Computed values

formula  system  functional  remark  infrared intensity per cell for polarization perpendicular to the surface [km/mol]
(101)-oriented alpha-cristobalite SiO2 with 4.9 Q3 Si-OH surface sites per nm²  band of the bend of OH bonded to Ga (one mode per cell) at the reacting site after the step Ga-O-H* + HfCl4 → Ga-O-HfCl3* + HCl (earlier: GaMe3 binds at O-H and loses Me as CH4, then H2O replaces the grafted group's Me with OH, releasing CH4 (twice)), computational cell 1.6 nm² in area  r2SCAN+rVV10  not checked against measurements; the product may have lower forms  14